Sc2Se3 [R-3] / HSE06 / calculated widest gap near the Fermi level 1.849 eV / calculated gap between filled and empty levels 1.849 eV; vs lab value: Sc2Se3 (Fddd): band gap 2.13 eV
hexagonal WO3 [P6/mmm], Mn atom occupying a W lattice site, Mn doping level: 11.1% / HISS / calculated gap between filled and empty levels 1.394 eV / net spin moment of the cell 5 μB / largest spin moment on one atom 2.577 μB